DFT results

The (111) surface of Lu2Ta3ReRu8OsSn5 (P1) was studied in r2SCAN meta-GGA, where its surface formation energy equals 2.20 J m-2. Nd2TiVO6 (P21/c) was studied in r2SCAN meta-GGA, where its compression modulus equals 181 GPa. the InSn3Sb (015) surface (Imma) was studied in r2SCAN+rVV10, where its surface formation energy equals 0.61 J m-2. Na2SO4 (Pnma) was studied in r2SCAN meta-GGA, where its rigidity modulus equals 24 GPa and its elastic modulus equals 62 GPa. Measurements on Na2SO4 (thenardite, Fddd) find a shear modulus of 22.3 GPa (single crystal, 298 K, isotropic aggregate value). Ru3Si (P63/mmc) was studied in r2SCAN meta-GGA, where its enthalpy of formation equals -0.07 eV per atom. Zr3PtB3 (Amm2) was studied in r2SCAN meta-GGA, where its enthalpy of formation equals -0.94 eV per atom. Y3Rh2Ge (Pnma) was studied in r2SCAN meta-GGA, where its enthalpy of formation equals -0.84 eV per atom. Within r2SCAN+rVV10, Bi2ZnZrO6 (P21) is found to have an enthalpy of formation of -2.04 eV per atom. Within r2SCAN meta-GGA, the Zr4IrSi4 (114) surface (C2/m) is found to have a work function of 4.21 eV. ordered Hf0.5Zr1.5Re3Zn (P3m1) was studied in r2SCAN meta-GGA, where its ρ_calc equals 13.89 g/cc, its energy relative to the most stable decomposition products equals 16 meV atom⁻¹, its atomization energy per atom equals 6.36 eV per atom and its DOS(EF) equals 0.46 per eV per atom. Within r2SCAN+U, Mg3NiFe2Sc2Mo4O16 (P2/m) is found to have an energy relative to the most stable decomposition products of 27 meV atom⁻¹. GeRuSiO6 (P21) was studied in r2SCAN meta-GGA, where its enthalpy of formation equals -1.94 eV per atom. MgMn2Te3 (I-4m2) was studied in r2SCAN+rVV10, where its enthalpy of formation equals -0.70 eV per atom. SnV3O9 (Cc) was studied in r2SCAN+U, where its rigidity modulus equals 26 GPa and its elastic modulus equals 63 GPa. Fe12BP5 (P-62m) was studied in r2SCAN with spin-orbit coupling, self-consistent, where its MCA constant K from self-consistent r2SCAN calculations equals 1.09 MJ/m³ and its self-consistent r2SCAN magnetic anisotropy energy per magnetic atom equals 0.108 meV. YGeN2 (Pmm2) was studied in r2SCAN meta-GGA, where its net magnetic moment μ equals 0.00 Bohr magnetons per atom.